At the PBE0-D3(BJ)//ωB97X-D3(BJ) level, gaseous Cr(C6H6)(CO)2⁺ (quartet, cation of: (benzene)dicarbonylchromium) shows a quartet-to-sextet electronic energy change of 0.37 eV.